Q: What does ωB97M-V//ωB97X-D3(BJ) give for cleavage of the SnS–S bond in gas-phase SnS₂ (remark: not checked against measurements)?
A: The bond dissociation energy at 0 K is 2.35 eV.

Task: estimate the ωB97M-V//ωB97X-D3(BJ) result for the gas-phase dissociation Zr(allyl)Cl3 → ZrCl3 + allyl (remark: not checked against measurements).
Answer: bond dissociation energy at 0 K 2.73 eV

Q: What does PBE0-D3(BJ)//ωB97X-D3(BJ) give for the gas-phase dissociation Li(MeCp) → Li + MeCp (remark: not checked against measurements)?
A: The bond dissociation energy at 0 K is 3.35 eV.

Q: What does PBE0-D3(BJ)//ωB97X-D3(BJ) give for the gas-phase dissociation SiMe2Br2 → SiMe2Br + Br (remark: not checked against measurements)?
A: The bond dissociation energy at 0 K is 4.07 eV.

Q: What does CCSD(T)//ωB97X-D3(BJ) give for the gas-phase dissociation SnH2(thf) → SnH(thf) + H (thf: tetrahydrofuran) (remark: not checked against measurements)?
A: The bond dissociation energy at 0 K is 2.77 eV.

Q: What does CCSD(T)//ωB97X-D3(BJ) give for cleavage of the ClF₄–F bond in gas-phase ClF₅ (remark: not checked against measurements)?
A: The bond dissociation energy at 0 K is 1.76 eV.

Q: What does CCSD(T)//ωB97X-D3(BJ) give for the gas-phase dissociation GaHCl2 → GaCl2 + H (remark: not checked against measurements)?
A: The bond dissociation energy at 0 K is 3.33 eV.

Q: What does PBE0-D3(BJ)//ωB97X-D3(BJ) give for the gas-phase dissociation Ir(NH3) → Ir + NH3 (remark: not checked against measurements)?
A: The bond dissociation energy at 0 K is 0.94 eV.

Q: What does PBE0-D3(BJ)//ωB97X-D3(BJ) give for the gas-phase dissociation SnMe3(OSiMe3) → SnMe2(OSiMe3) + CH3 (remark: not checked against measurements)?
A: The bond dissociation energy at 0 K is 2.87 eV.

Q: What does r²SCAN-D4//ωB97X-D3(BJ) give for the gas-phase dissociation MeNH2 → CH3 + NH2 (parent molecule: methylamine) (remark: not checked against measurements)?
A: The bond dissociation energy at 0 K is 3.23 eV.

Task: estimate the r²SCAN-D4//ωB97X-D3(BJ) result for the gas-phase dissociation Ta(NtBu)Cl → Ta(NtBu) + Cl (remark: not checked against measurements).
Answer: bond dissociation energy at 0 K 4.82 eV

Task: estimate the r²SCAN-D4//ωB97X-D3(BJ) result for the gas-phase dissociation 1-C4H8 → CH2CHCH2CH2 + H (parent molecule: 1-butene) (remark: not checked against measurements).
Answer: bond dissociation energy at 0 K 4.08 eV